DFT (r2SCAN) predicts that interstitial H in TaMo5N9 in Cm has a change in total magnetic moment of the cell on adding one H atom of 0.00 Bohr magnetons.
revTPSS gives a H interstitial defect in As1 Ni1 Zn1 in F-43m a change in total magnetic moment of the cell on adding one H atom of 0.00 Bohr magnetons.
DFT (r2SCAN) gives a H interstitial defect in Nb3 Re1 in Fm-3m a change in total magnetic moment of the cell on adding one H atom of 0.00 Bohr magnetons.
DFT (r2SCAN) predicts that a H interstitial defect in Mg6 Pd1 in Cmcm has a change in total magnetic moment of the cell on adding one H atom of 0.00 Bohr magnetons.
revTPSS predicts that a H interstitial defect in C2 Ta1 Ti1 in I41/amd has a change in total magnetic moment of the cell on adding one H atom of 0.00 Bohr magnetons.
DFT (r2SCAN) gives interstitial H in TiCr2B4 in Immm a change in total magnetic moment of the cell on adding one H atom of 0.03 Bohr magnetons.
DFT (r2SCAN) predicts that a H interstitial defect in N4 Ta1 Ti4 in I4/m has a change in total magnetic moment of the cell on adding one H atom of 0.00 Bohr magnetons.
DFT (r2SCAN) predicts that a H interstitial defect in As3 Ge1 Ir4 in Pm has a change in total magnetic moment of the cell on adding one H atom of 0.00 Bohr magnetons.